[PW91] HfKO6ScSn (Pm) (remark: doubtful): hole mass (harmonic mean over directions) = 3.628 m_e
[PBEsol+D3(BJ)] AlInP2 (Cm): hole mass (harmonic mean over directions) = 0.311 m_e
[rSCAN] S3Se3Sn2Zr, ultrathin sheet: hole mass (harmonic mean over directions) = 0.340 m_e
[DFT-LDA] GeO3Ti (R-3): hole mass (harmonic mean over directions) = 0.576 m_e
[GGA-PBEsol] GaInLu2O6 (R3): hole mass (harmonic mean over directions) = 1.937 m_e, energy of mixing from GaIn3O6 and GaLu3O6 in the R3 structure = -1.891 meV/atom
[GGA-PBE] O6PbSrTiZr (Pmm2): hole mass (harmonic mean over directions) = 0.586 m_e
[r²SCAN] Pb8TeSSe6 (P2/m) (remark: doubtful): hole mass (harmonic mean over directions) = 0.133 m_e
[DFT-LDA] BiInSe3 (R3m), ultrathin sheet, 3 layers thick: hole mass (harmonic mean over directions) = 0.507 m_e
[DFT-LDA] 3R-S2W, ultrathin sheet, 2 layers thick: hole mass (harmonic mean over directions) = 0.782 m_e
[rev-vdW-DF2] WTe2 (R3m): hole mass (harmonic mean over directions) = 1.329 m_e
[GGA-PBE] Cl3CsSr (Cmcm) (remark: doubtful): hole mass (harmonic mean over directions) = 1.811 m_e
[r2SCAN+rVV10] S2Se4Sn3 (Cm): hole mass (harmonic mean over directions) = 0.671 m_e